## a-Ga-Zn-O (cation ratio Ga:Zn = 1:1), O atom (neighbours Zn at 1.82 Å (which has 3 O), Zn at 1.86 Å (4 O), Zn at 1.97 Å (4 O); 3.28 Å from the defect) at an O vacancy (charge 0; the missing O was bonded to 2 Ga and 2 Zn; nearest metals Ga at 1.4 Å, Ga at 1.6 Å, Zn at 2.3 Å, Zn at 2.8 Å and Zn at 2.9 Å)
r2SCAN meta-GGA results
remark: such values missed their lab check; a learned potential made the glass; the sign means little, as η is near 1
quadrupole coupling C_Q of ¹⁷O: 3.99 MHz
field-gradient asymmetry η: 0.86